First-principles data

## amorphous InGaZnO4 of low density (4.75 g/cm³), O atom (bonded to 2 In and 1 Zn; 3.91 Å from the defect) at an O vacancy (charge 0; the missing O was bonded to 2 In and 1 Ga; nearest metals Ga at 1.4 Å, In at 1.7 Å, In at 2.3 Å, Ga at 3.3 Å and Zn at 3.8 Å)
r2SCAN results
remark: such values missed their lab check; a learned potential made the glass
¹⁷O C_Q: 4.10 MHz
quadrupolar asymmetry parameter η_Q: 0.63